DFT results

Mo3NH3 (R-3m, #166) was studied in BEEF-vdW, where its ΔH_f equals 0.02 eV atom⁻¹. ZrCuGa (F-43m) was studied in r²SCAN, where its ΔH_f equals -0.45 eV atom⁻¹.